formula; system; theory; remark; O–In separation averaged over 3 neighbours of the defect's oxygen atom (64-site supercell, single-k-point sampling) [Å]; mean separation of the defect's phosphorus atom from 3 neighbouring phosphorus atoms in a cell of 64 lattice sites sampled at one k-point [Å]; total spin magnetic moment [Bohr magnetons]
InP; P-O pair (P_In–O_P), charge +1, C3v symmetry; r2SCAN; further local modes may be missing; 2.169; 2.272; 0